Computed values

Pr3Ga3Ge2O10S3 (#190) / r2SCAN / lattice parameter a: 10.109 angstrom / c-axis lattice parameter: 7.411 angstrom